Calculated properties

Q: What does HSE06 give for K_i in 3C-CSi (with the pure elements as reservoirs) (remark: a lower state may be missing; not checked against measurements)?
A: The ΔHf (EF = E_VBM + Eg/2) is 13.40 eV, the favored charge state for the Fermi level at the gap center is 1 e, the defect formation energy at the valence band maximum (q = +1) is 12.29 eV and the defect formation energy at the valence band maximum (q = 0) is 14.33 eV.

Q: What does transition-state theory on rev-vdW-DF2//r²SCAN+rVV10 give for the reaction HfCpCl3 → C5H4Cl3Hf* + H* (by C-H scission; HfCpCl3 = trichloro(cyclopentadienyl)hafnium) on pristine W(110) (1.13 nm² cell, gas at 10 Pa) (remark: this method missed its lab check on sticking probabilities; a lower path may exist; the adsorbed molecule has a nearly broken bond; with estimated vibrations)?
A: The common logarithm of the net per-site reaction rate in s⁻¹ at 150 °C, competition from other reactions ignored is 4.1, the common logarithm of the net per-site reaction rate in s⁻¹ at 250 °C, competition from other reactions ignored is 4.1, the common logarithm of the net per-site reaction rate in s⁻¹ at 350 °C, competition from other reactions ignored is 4.1 and the common logarithm of the net per-site reaction rate in s⁻¹ at 450 °C, competition from other reactions ignored is 4.0.

Q: What does r²SCAN+rVV10 give for the band of the O-H stretch of hydrogen-bonded OH bonded to Si (the highest in wavenumber of 3 such; one mode per cell) at the reacting site after the step O-H* + SiMe3(NMe2) → O-SiMe2(NMe2)* + CH4 on amorphous SiO2 with a surface OH density of 4.1 nm⁻² (1.5 nm² cell) (remark: such values missed their lab check in r2SCAN+rVV10; one small patch, and a learned potential made the glass; noisy force constants; the product may have lower forms; rough for a hydrogen-bonded group)?
A: The ν_anh (Morse estimate) is 3172 1/cm.

Task: estimate the scalar-relativistic r²SCAN result for a neutral Ni atom interacting with a neutral Hf atom in vacuum (lowest electronic state found).
Answer: energy of the next electron configuration found above the lowest at 0.7 Å separation 0.38 eV, energy of the next electron configuration found above the lowest at 0.8 Å separation 0.57 eV, energy of the next electron configuration found above the lowest at 0.9 Å separation 0.68 eV, energy of the next electron configuration found above the lowest at 1 Å separation 0.64 eV, energy of the next electron configuration found above the lowest at 1.1 Å separation 0.52 eV and energy of the next electron configuration found above the lowest at 1.2 Å separation 0.35 eV

Q: What does transition-state theory on optB88-vdW//r²SCAN+rVV10 (no better than guessing on published processes) give for the initial uptake of tetrakis(ethylmethylamido)hafnium with no inhibitor on bare Cu(111) vs. hydroxylated monoclinic ZrO2(-111) (4.5 bridging OH nm⁻²) (precursor at 10 Pa) (remark: r2SCAN+rVV10 missed its lab check on sticking probabilities; first steps on ideal surfaces, not a film's selectivity; this approach missed its lab check on selectivity; uptake on Cu(111) may be too high; uptake on ZrO2 may be too high)?
A: The log10(R_Cu(111)/R_ZrO2) for uptake at 150 °C is 0.0, the log10(R_Cu(111)/R_ZrO2) for uptake at 250 °C is 0.0 and the log10(R_Cu(111)/R_ZrO2) for uptake at 350 °C is -0.3.

Task: estimate the optB88-vdW//PBE0-D3(BJ) result for the gas-phase reaction OCHNCO → HCO + NCO (remark: not checked against measurements).
Answer: heat of reaction, ΔH, at 298 K 384.6 kJ/mol

Q: What does r2SCAN give for a Si dangling bond with mixed back-bonding (two O, one Si) near SiO2-covered Si(001), model 2 (0.9 Å into the amorphous SiO2 from interface 1, total charge -1, reaction: Si-H + H in a bond of the channel → bare Si + H2) (remark: one path at one site in one model; the bonds that change differ from those named; an end point may not be fully relaxed; the same calculation in HSE06 missed its lab check)?
A: The forward reaction barrier is 1.14 eV, the reverse reaction barrier is 0.26 eV and the energy of reaction (final minus initial state) is 0.88 eV.

Q: What does RPBE give for interstitial O at the coincidence interface of tetragonal MoSi2(110) with N-terminated wurtzite AlN(000-1) (one solute atom per 0.71 nm², matched at 4:9 surface cells, rotated by 0.1°, AlN strained by -2.8% and -3.1%) (remark: not checked against measurements; an idealized interface, with no sites tried inside the AlN)?
A: The E_seg at the most stable site, relative to a bulk MoSi2 interstitial site (negative = bound) is -4.22 eV.

Task: estimate the r²SCAN+rVV10//rev-vdW-DF2 result for the reaction CoCp2* → Co(Cp)* + (Cp)* on Al/Co-terminated CoAl(110) (remark: the same calculation in rev-vdW-DF2 missed its lab check; the program warned about an electronic state; the saddle has no imaginary mode on a rigid slab; the energy of spin polarization is rev-vdW-DF2's; DFT didn't follow the whole path; the slab's lower magnetic state isn't used).
Answer: Ea from the adsorbed reactant 0.97 eV

Q: What does optB88-vdW//rev-vdW-DF2 give for the reaction Ru(chd)(CO)3* + O* → Ru(CO)3* + cyclo[CH(O)CH2CH2CHCHCH]* on Ru(10-15) (chd: 1,3-cyclohexadiene) (remark: the same calculation in rev-vdW-DF2 missed its lab check; the barrier may be far too high, as the path may not begin at the reactant's lowest pose; only an estimate, as no saddle converged)?
A: The barrier height from the separately adsorbed reactants is 2.36 eV.

Task: estimate the PBE0-D3(BJ)/SMD//B3LYP-D4 with no outer waters result for the complexation equilibrium [Ni(C2H4NO2)(H2O)4]⁺ + C2H4NO2⁻ ⇄ [Ni(C2H4NO2)2(H2O)2] + 2 H2O in water (ligand, in any protonation state: glycinate) (remark: the same calculation in ωB97M-V/SMD missed its lab check; the method's mean absolute error on like measurements is 8.8 log units).
Answer: decadic logarithm of the complexation constant at 25 °C 11.0

Task: estimate the ωB97M-V//ωB97X-D3(BJ) result for gaseous ZnF (name: zinc monofluoride).
Answer: energy of the optimised cation relative to the vertically ionised molecule -0.10 eV and energy of the relaxed anion relative to the anion at the neutral geometry -0.11 eV

Q: What does HSE06 give for oxygen vacancy (V_O) in amorphous indium gallium zinc oxide with In:Ga:Zn = 4:1:1 (174-atom sample no. 2) (remark: a learned potential made the glass; not checked against measurements; the highest saddle's energy is only estimated; corrected for the glass's own relaxation)?
A: The percolation threshold energy for long-range hopping above the most stable site, charge state +2 is 1.53 eV.

Q: What does transition-state theory on rev-vdW-DF2//r²SCAN+rVV10 give for the reaction Si3H8(g) + H* → SiH3* + Si2H6(g) (exchange with a surface group; the molecule's Si atom gives one of its own H atoms to the leaving group, and takes the surface's) at a surface Si atom on H-covered Si0.5Ge0.5(001)-2×1, coherently strained to Si (−2.0% in-plane strain) (2.36 nm² cell) (remark: not checked against measurements; a higher saddle may lie on the way; one random arrangement of the alloy)?
A: The log10 of the rate constant in s⁻¹ from the adsorbed state at 800 °C is 4.4 and the log10 of the rate constant in s⁻¹ from the adsorbed state at 1000 °C is 5.8.

Q: What does r²SCAN+rVV10 on rescaled rev-vdW-DF2 geometries give for one W atom replacing one Sc atom 2.6 Å under the Sc-terminated (010) face of ScSi (axes c < a < b) (remark: the same calculation in rev-vdW-DF2 missed its lab check on pure metals; run without spin, though it may be magnetic; reference state: run without spin, though it may be magnetic)?
A: The E_seg (vs. equivalent site 4.8 Å deep, negative when this site is preferred) is 0.20 eV.

Q: What does r²SCAN+rVV10//rev-vdW-DF2 give for the reaction Nb(CH3NCH2)(N(CH3)2)4* → Nb(N(CH3)2)4* + CH3NCH2* on Si-terminated NbSi2(10-12) (remark: this method puts whole depositions too far uphill)?
A: The ΔEr (each adsorbed species calculated separately) is -1.33 eV.

Q: What does r²SCAN ΔSCF give for a Zn atom (with a share of the trapped electrons; neighbours O at 1.97, 2.13 and 2.17 Å; nearest metal In at 2.63 Å; 1.83 Å from the defect) at an O vacancy holding one H (charge -1; as H on metal; the missing O was bonded to 2 In, 1 Ga and 1 Zn; nearest metals Zn at 1.8 Å, In at 1.8 Å, Ga at 1.9 Å, In at 2.7 Å and Ga at 3.3 Å) in amorphous InGaZnO4 cooled from the melt at 270 K/ps (remark: not checked against measurements; a learned potential made the glass; it may ionize in a larger cell; metals trap two of the electrons, and in HSE06 such forms are almost never as stable as charge +1; includes a lasting rearrangement of the glass; without the cell's charged background, about 0.2 eV higher per unit of positive charge)?
A: The ΔBE(Zn 2p) relative to the Zn mean in the defect-free film is -0.07 eV.

Task: estimate the r2SCAN result for NTa [No. 187] (WC-type structure, in tension along [2-1-10], other stresses relaxed).
Answer: true stress at 15% tensile strain 57.9 GPa, true stress at 17.5% tensile strain 62.2 GPa, true stress at 20% tensile strain 65.2 GPa, true stress at 22.5% tensile strain 66.9 GPa, true stress at 25% tensile strain 67.3 GPa and true stress at 27.5% tensile strain 66.9 GPa

Q: What does ωB97M-V//ωB97X-D3(BJ) give for the gas-phase dissociative electron attachment e⁻ + MgCl(OtBu) → MgCl⁻ + OtBu (remark: not checked against measurements)?
A: The thermodynamic energy threshold E_thr at 0 K is 2.53 eV.

Q: What does DD-RSH-CAM give for Co_Ge in GeSi3 [No. 115] (an ordered alloy) (remark: this method missed its lab check on levels)?
A: The ZPL of the conduction-band-to-defect transition (initial charge state 0) is 0.52 eV.

Task: estimate the ωB97M-V/SMD//B3LYP-D4 with 12 explicit outer waters result for the aqueous equilibrium [CrO3(OH)]⁻ + Cl⁻ + H⁺ ⇌ [CrO3Cl]⁻ + H2O (remark: not checked against measurements, and ωB97M-V/SMD's mean absolute error on binding constants is 1.8 log units).
Answer: log10(Keq) at T = 25 °C -1.4 and standard Gibbs free energy change for the reaction at 25 °C 7.9 kJ/mol

Q: What does a collision-limit estimate on ωB97M(2)//PBE0-D3(BJ) give for the gas-phase reaction BCpCl2 → BCpCl + Cl (remark: not checked against measurements)?
A: The common logarithm of an upper bound on the high-pressure-limit rate constant in s⁻¹ at 200 °C is -37.7, the common logarithm of an upper bound on the high-pressure-limit rate constant in s⁻¹ at 300 °C is -28.1 and the common logarithm of an upper bound on the high-pressure-limit rate constant in s⁻¹ at 400 °C is -21.4.

Q: What does LAK on r²SCAN geometries give for an O atom (bonded to 2 Ga and 1 Zn; 2.99 Å from the defect) at an O vacancy holding one H (charge -1; as H on metal; the missing O was bonded to 1 Ga and 3 Zn; nearest metals Ga at 1.5 Å, Zn at 1.7 Å, Zn at 1.8 Å, Zn at 2.0 Å and Ga at 3.3 Å) in amorphous Ga-Zn oxide (Ga:Zn = 1:1) (remark: such values missed their lab check; a learned potential made the glass; metals trap two of the electrons, and in HSE06 such forms are almost never as stable as charge +1)?
A: The nuclear quadrupole coupling constant C_Q of ¹⁷O is 3.99 MHz.

Q: What does r2SCAN give for V_O-H_i in HfO4Zr [No. 7] (an ordered alloy, in its lowest form at each charge) (remark: not checked against measurements)?
A: The relaxation volume ΔV_rel of the -2 charge state, Fermi energy at the valence band edge is 2.3 Å^3 and the relaxation volume ΔV_rel of the -2 charge state, Fermi energy at the conduction band edge is -1.9 Å^3.

Task: estimate the harmonic transition-state theory on RPBE//rev-vdW-DF2 result for SiH2Cl2* -> SiHCl2* + H* on PtSi(011) with Si termination, in the b < a < c setting (remark: the reactant is unbound in this method, so this means little).
Answer: base-10 logarithm of the forward reaction rate constant in s⁻¹ at 200 °C 9.1, base-10 logarithm of the forward reaction rate constant in s⁻¹ at 300 °C 9.6 and base-10 logarithm of the forward reaction rate constant in s⁻¹ at 400 °C 10.0

Task: estimate the PBEsol + a Boltzmann size-effect model result for rock-salt SnP [Fm-3m] (averaged over orientations, single crystal with fully diffuse surfaces) (remark: not checked against measurements; its bulk resistivity comes from a calculation that missed its lab check).
Answer: 295 K resistivity of a square nanowire, 5 nm × 5 nm cross-section 25.8 μΩ·cm, 295 K resistivity of a square nanowire, 10 nm × 10 nm cross-section 16.1 μΩ·cm, 295 K resistivity of a square nanowire, 20 nm × 20 nm cross-section 11.3 μΩ·cm and 295 K resistivity of a square nanowire, 50 nm × 50 nm cross-section 8.48 μΩ·cm

Task: estimate the ωB97X-D3(BJ) result for the gas-phase ligand exchange NbCl5 + AlH3 → NbHCl4 + AlH2Cl.
Answer: entropy change at 298 K and 1 bar from the separated reactants to the singlet activated complex of step 2 of 2 -148.0 J/(mol K) and zero-point correction to the barrier measured from the separated reactants for step 2 of 2 on the singlet pathway 13.0 kJ/mol

Task: estimate the HSE06 on r²SCAN+rVV10 geometries result for Al-doped, O-deficient tetragonal Hf0.5Zr0.5O2 (P42/nmc) with Al on 6.25% of cation sites and compensating vacancies on 1.56% of O sites (clamped to the polar phase's (001) plane at -1% biaxial strain, in its own lowest orientation, one quasi-random Hf15Zr15Al2O63 cell) (remark: the same calculation in r2SCAN+rVV10 missed its lab check).
Answer: energy above the polar Pca2_1 film 14.4 meV per formula unit

Task: estimate the r2SCAN result for H interstitial in a TiN(001)/amorphous HfO2/TiN(001) stack (3.2 Å inside the electrode from interface 1, 8.6×10¹³ per cm²) (remark: one site in one model).
Answer: d_min of the H atom (bond to Ti) 1.77 Å and net Bader charge of the H atom -0.39 e

Q: What does r2SCAN give for C_F in α-AlF3 [No. 167]?
A: The r_min(C–F), charge state q = +3 is 1.27 Å, the magnitude of the C displacement from its lattice site for defect charge +3 is 1.78 Å, the r_min(C–F), charge state q = +2 is 1.40 Å, the magnitude of the C displacement from its lattice site for defect charge +2 is 1.58 Å, the r_min(C–F), charge state q = +1 is 1.38 Å and the magnitude of the C displacement from its lattice site for defect charge +1 is 0.56 Å.

Task: estimate the r²SCAN+rVV10 result for a gain peak (mostly the bend of NH bonded to two Si) in the infrared difference spectrum (after less before, reacting groups only, field normal to the surface, 20 cm-1 line width) of the step N-H* + SiMe3(NMe2) → N-SiMe2(NMe2)* + CH4 on β-Si3N4(0001) (NH2: 6.0 nm⁻², NH: 6.0 nm⁻²) (1.5 nm² cell) (remark: not checked against measurements; the product may have lower forms).
Answer: increase in infrared intensity per cell (equivalent single line of the same height) 90 km/mol

Q: What does rev-vdW-DF2 on r²SCAN+rVV10 geometries give for single Ag atom on free-standing monolayer 1H-WS2 with one S of the top layer substituted by O (remark: not checked against measurements)?
A: The top-to-bottom penetration barrier (Eb) from the as-landed adsorbed state is 7.24 eV and the penetration barrier from below, relative to the landing site is 7.21 eV.